Simulation summary

crystal; space group; functional; result
Ga2Hg2I7; P1; r2SCAN+rVV10; electronic density of states N(EF) with SO coupling 0.22 per eV per atom
Sn5Pd2Ba; Immm; DFT (r2SCAN); electronic density of states N(EF) with SO coupling 0.43 per eV per atom
Pt2ZnIn2; Immm; DFT (r2SCAN); electronic density of states N(EF) with SO coupling 0.32 per eV per atom
Ir3Ru3Cr2; Pm; DFT (r2SCAN); "electronic density of states N(EF) with SO coupling 0.71 per eV per atom; cohesive energy per atom with spin-orbit coupling (SOC) 5.70 eV atom⁻¹"